Computed values

Compound; Space group; Case; Functional; Remark; Result
orthorhombic Mn5Ga6; Immm, orthorhombic; (010) surface plane, 9.2 Å thin film; DFT (PBEsol); -; magnetic moment per atom 1.26 μB per atom
cubic Na2PdH6; Fm-3m, cubic; -; HSE06 hybrid DFT; -; "lattice constant a 7.310 Å; theoretical density 2.694 g/cm^3; average nearest-neighbor distance ⟨dNN⟩ 1.835 Å; minimum nearest-neighbour distance 1.619 Å"
tetragonal Sr4Mg5La; P4/mmm, tetragonal; (110) surface plane, 8.6 Å thin film; r2SCAN meta-GGA; -; "average nearest-neighbor distance ⟨dNN⟩ 3.480 Å; geometric slab thickness excluding atomic radii 5.998 Å; minimum nearest-neighbour distance 3.341 Å"
monoclinic Sr2UCu2S5; C2/m, monoclinic; neutral vacancy on the strontium sublattice (VSr), 30-atom supercell; PBEsol+SOC; doubtful: the moment doesn't fit the electron count, so bands are partly filled on this k-mesh; "total spin moment ms of the cell 2.643 Bohr magnetons; maximum atom-resolved spin moment 0.998 Bohr magnetons; maximum absolute site-resolved orbital moment m_orb 1.490 Bohr magnetons"